DFT results

formula  symmetry  functional  net spin moment [Bohr magnetons per atom]
TiTaCo4Pt2  #25  DFT-LDA  0.00
Li3ReH6  #225  PBEsol+SOC  0.19